Simulation summary

When rhombohedral Y$_{2}$BiAs in R$\bar{3}$m, #166 is calculated with r2SCAN+rVV10, the total DOS at the Fermi energy calculated with SOC is 0.16 per eV per atom.
We ran r2SCAN meta-GGA on monoclinic Sc$_{4}$RhPt$_{5}$ in C2/m, #12 and found that its total DOS at the Fermi energy calculated with SOC is 0.37 per eV per atom and its spin-orbit-corrected cohesive energy E$_{coh}$ is 5.86 eV/atom.
We ran r2SCAN meta-GGA on tetragonal Hf$_{2}$FeCo in P4/mmm, #123 and found that its total DOS at the Fermi energy calculated with SOC is 0.42 per eV per atom and its spin-orbit-corrected cohesive energy E$_{coh}$ is 5.60 eV/atom.
When monoclinic Ca$_{2}$Au$_{2}$Zn$_{3}$ in C2/m, #12 is calculated with r2SCAN meta-GGA, the total DOS at the Fermi energy calculated with SOC is 0.43 per eV per atom.
We ran r2SCAN+rVV10 on orthorhombic Y$_{7}$SbAs$_{5}$ in Cmcm, #63 and found that its total DOS at the Fermi energy calculated with SOC is 0.28 per eV per atom.
When orthorhombic BaAu$_{2}$Si$_{2}$ in Fddd, #70 is calculated with r2SCAN meta-GGA, the total DOS at the Fermi energy calculated with SOC is 0.28 per eV per atom.
When orthorhombic ScPtAl in Pnma, #62 is calculated with r2SCAN meta-GGA, the total DOS at the Fermi energy calculated with SOC is 0.43 per eV per atom and the spin-orbit-corrected cohesive energy E$_{coh}$ is 5.48 eV/atom.
We ran r2SCAN+rVV10 on tetragonal MgGaBi$_{2}$ in P4/mmm, #123 and found that its total DOS at the Fermi energy calculated with SOC is 0.56 per eV per atom.